Calculated properties

At the PBEsol level, chalcopyrite MgGeAs₂ shows a ΔHf of -0.2 eV atom⁻¹.
At the PBEsol level, cubic LaTiO3 in Pm-3m shows a ΔHf of -3.3 eV atom⁻¹.
According to PBEsol, ordered Cd₀.₅Hg₀.₅Se in P3m1 (superlattice with a 2 + 2 repeat) has a mean atomic volume of 29 A^3/atom.
At the PBEsol level, InGaPAs in Pmm2 (superlattice with a 3 + 3 repeat) shows an electron effective mass m* of 0.03 m0.